First-principles data

According to r2SCAN ΔSCF, an O atom (neighbours Zn at 2.01 Å (which has 4 O), In at 2.09 Å (5 O), In at 2.14 Å (6 O), Zn at 2.16 Å (3 O); 2.92 Å from the defect) at an O vacancy with one H 2.8 Å away (charge -1; as H on metal; the missing O was bonded to 2 Ga and 2 Zn; the metals nearest to the vacant site are Ga at 1.5 Å, Ga at 1.6 Å, Zn at 2.5 Å, Zn at 2.8 Å and Ga at 3.6 Å) in a-InGaZnO4 at a low density of 5.24 g/cm³ (remark: not checked against measurements; a learned potential made the glass; metals trap two of the electrons, and in HSE06 such forms are almost never as stable as charge +1; without the cell's charged background, about 0.2 eV higher per unit of positive charge) has an O 1s core-level shift (CLS) from the mean O binding energy in the pristine film of -0.51 eV.
At the PBEsol ΔSCF on r2SCAN+rVV10 geometries level, an O atom (bonded to S, and to Ti of the surface) of intact adsorbed SO2 on pristine C54 TiSi2(001) (coverage 0.64 per nm²) (remark: not checked against measurements; the thin slab distorts; the surface is metastable, as it has a lower form; at best metastable, as a reacted form is lower) shows a ΔBE(O 1s) vs. O bonded to S in SO2(g) (adsorbate-free surface work function Φ added) of -4.45 eV.
According to LAK ΔSCF on r2SCAN geometries, an O atom (neighbours Zn at 1.97 Å (which has 4 O), Zn at 2.03 Å (4 O), In at 2.08 Å (5 O), In at 2.15 Å (5 O)) in amorphous In-Ga-Zn oxide (In:Ga:Zn = 1:1:2) (defect-free, quenched sample 8) (remark: not checked against measurements; a learned potential made the glass) has an O 1s core-level shift (CLS) from the mean O binding energy in the pristine film of -0.03 eV.
At the PBEsol ΔSCF on r2SCAN+rVV10 geometries level, an O atom (in a molecule with no bond to the surface; bonded to C; accepting an H bond from N) of intact adsorbed acetic acid on amorphous Si3N4 (NH2: 4.3 nm⁻², NH: 4.3 nm⁻²) (coverage 0.86 per nm²) (remark: not checked against measurements; one small patch, and a learned potential made the glass; the surface is metastable, as it has a lower form) shows an O 1s binding energy shift relative to O bonded to C in gas-phase AcOH of -2.29 eV.